DFT results

Compound, Case, Method, Remark, Shift of the vacuum level by the adsorbate (relative to the adsorbate-free surface) [eV]
bare wurtzite ZnO(10-10), "reacted HCOOH (split into CHO2 (on Zn) and H (on O)), coverage 0.75 per nm²", r2SCAN on r2SCAN+rVV10 geometries, other products may be lower, -0.18
pristine bixbyite-type Y2O3(111), "reacted hexafluoroacetylacetone (enol) (split into C5HF6O2 (on Y) and H (on O)), coverage 0.52 per nm²", r2SCAN on r2SCAN+rVV10 geometries, other products may be lower, -0.24
α-cristobalite SiO2(101) with 4.9 single silanols per nm², "adsorbed product of the step O-SbCl2* + H2S → O-SbCl(SH)* + HCl (earlier: SbCl3 binds at O-H and loses Cl as HCl), coverage 0.61 per nm²", r2SCAN on r2SCAN+rVV10 geometries, the product may have lower forms, 0.05
amorphous InGaZnO4 with 6.9 OH per nm², "adsorbed product of the step O-SiCl3* + H2O → O-SiCl2(OH)* + HCl (earlier: SiCl4 binds at O-H and loses Cl as HCl), coverage 0.86 per nm²", r2SCAN on r2SCAN+rVV10 geometries, "one small patch, and a learned potential made the glass; the surface is metastable, as it has a lower form; the product may have lower forms", 0.43
fluorinated monoclinic HfO2(001) surface with 7.6 bridging F atoms per nm², "intact adsorbed Mo(CO)6, coverage 0.95 per nm²", r2SCAN on r2SCAN+rVV10 geometries, "one of several forms of this termination; the surface is metastable, as it has a lower form", -0.87
clean InAs(110), "adsorbed product of the step SiH3(NiPr2) → SiH3* + NiPr2*, coverage 0.64 per nm²", r2SCAN on r2SCAN+rVV10 geometries, the product may have lower forms, -0.13
clean (-111) face of ZrO2 in the monoclinic phase, "intact adsorbed XeF2, coverage 0.75 per nm²", r2SCAN on r2SCAN+rVV10 geometries, "at best metastable, as a reacted form is lower", -0.29
bare (0001)-oriented β-Si3N4 surface, "intact adsorbed hexafluoroacetylacetone (enol), coverage 0.67 per nm²", r2SCAN on r2SCAN+rVV10 geometries, "the surface is metastable, as it has a lower form; at best metastable, as a reacted form is lower", -0.01
hydroxylated α-Al2O3 (0001) facet with bridge-bonded OH at a surface concentration of 15.3/nm², "intact adsorbed tricarbonyl(1,3-cyclohexadiene)ruthenium, coverage 0.73 per nm²", r2SCAN on r2SCAN+rVV10 geometries, -, 0.19
"bare Ge(100), with buckled dimers (p(2×2))", "intact adsorbed BCl3, coverage 0.78 per nm²", r2SCAN on r2SCAN+rVV10 geometries, "partly dissociated, with a bond stretched by over 18%; at best metastable, as a reacted form is lower", 0.54
"hydroxylated bixbyite In2O3(111), with 3.4 bridging OH per nm²", "reacted Hf(NMe2)4 (turned into C8H25HfN4 (with H from the slab, on In and O)), coverage 0.56 per nm²", r2SCAN on r2SCAN+rVV10 geometries, other products may be lower, 0.09
hydroxylated anatase TiO2(001) at a terminal OH coverage of 4.7 nm⁻², "adsorbed product of the step O-H* + Ti(OEt)4 → O-Ti(OEt)3* + EtOH, coverage 0.78 per nm²", r2SCAN on r2SCAN+rVV10 geometries, the real surface's full reconstruction is left out; the product may have lower forms, -0.88
"Si(100)-(2×1), with one F on each dimer atom", "intact adsorbed Ta(NMe2)5, coverage 0.85 per nm²", r2SCAN on r2SCAN+rVV10 geometries, "at best metastable, as a reacted form is lower", -1.87
clean AlN(10-10), "intact adsorbed SiH2I2, coverage 1.08 per nm²", r2SCAN on r2SCAN+rVV10 geometries, "at best metastable, as a reacted form is lower", 0.22
hydroxylated hexagonal La2O3(0001) (10.0 OH/nm²), "adsorbed product of the step O-H* + AlCl3 → O-AlCl2* + HCl, coverage 0.83 per nm²", r2SCAN on r2SCAN+rVV10 geometries, "one of several forms of this termination; the surface is metastable, as it has a lower form; the product may have lower forms", 1.21